DFT results

We ran MACE-MPA-0 (machine-learned potential) on NiPdCo2 in Cmmm, no. 65 and found that its lowest optical phonon frequency at Γ (imaginary shown as negative) is 60.04 cm⁻¹.
When half-Heusler PbNiHf is calculated with PBE, the lowest optical phonon frequency at Γ (imaginary shown as negative) is 135.4 cm⁻¹.
We ran SevenNet-0 (machine-learned potential) on K3LiCr2O8 in P-3m1 and found that its lowest optical phonon frequency at Γ (imaginary shown as negative) is 34.12 cm⁻¹.
When LiAuCuTl in F-43m is calculated with PET-OMat-S (machine-learned potential), the lowest optical phonon frequency at Γ (imaginary shown as negative) is 73.40 cm⁻¹.
We ran SevenNet-0 (machine-learned potential) on ordered TiPtGe0.6Si0.4 in R3m, no. 160 and found that its lowest optical phonon frequency at Γ (imaginary shown as negative) is 24.36 cm⁻¹.
We ran PET-OMat-S+D3(BJ) (machine-learned potential) on rutile SnO2 in P42/mnm (+3.6% biaxial strain in the (001) plane, other dimensions held) and found that its lowest optical phonon frequency at Γ (imaginary shown as negative) is 136.9 cm⁻¹.
We ran MACE-MPA-0 (machine-learned potential) on VCoAs2 in Pmn21, no. 31 and found that its lowest optical phonon frequency at Γ (imaginary shown as negative) is 104.3 cm⁻¹.
We ran PBE+D3(BJ) on CuSe in P4/nmm, no. 129 (uniaxial strain ε = +1.6% along [110]) and found that its lowest optical phonon frequency at Γ (imaginary shown as negative) is 105.5 cm⁻¹.
When ScInCu2O4 in P2/m, no. 10 is calculated with LDA, the lowest optical phonon frequency at Γ (imaginary shown as negative) is 28.64 cm⁻¹.
When Nb2PbBaO6 in P4/mmm, no. 123 is calculated with PBE, the lowest optical phonon frequency at Γ (imaginary shown as negative) is -32.92 cm⁻¹.
When Ta3ZrSi4 in Pm, no. 6 is calculated with PET-MAD-S 1.6 (machine-learned potential), the lowest optical phonon frequency at Γ (imaginary shown as negative) is 112.8 cm⁻¹.
We ran SevenNet-0 (machine-learned potential) on Bi2InTl in P4/mmm, no. 123 and found that its lowest optical phonon frequency at Γ (imaginary shown as negative) is -31.18 cm⁻¹.
We ran LDA on ordered Ge0.25Si0.75 in Pmc21, no. 26 and found that its lowest optical phonon frequency at Γ (imaginary shown as negative) is 74.01 cm⁻¹.
We ran LDA on ordered Sn0.5Si0.5Se2 in C2, no. 5 and found that its lowest optical phonon frequency at Γ (imaginary shown as negative) is -31.90 cm⁻¹.
When PtVSi in F-43m, no. 216 (with the lattice vectors of VCoSi) is calculated with PET-OMat-S (machine-learned potential), the lowest optical phonon frequency at Γ (imaginary shown as negative) is 352.5 cm⁻¹.
We ran LDA on a freestanding sheet of ordered Hf0.5Zr0.5Se2 (uniaxial strain ε_xx = +1%, x ∥ shortest lattice vector) and found that its lowest optical phonon frequency at Γ (imaginary shown as negative) is 50.53 cm⁻¹.